- Mo2Co3 (space group No. 166), on the lattice of Fe2Co3: DFT (PBEsol) net magnetic moment μ 0.30 Bohr magnetons per atom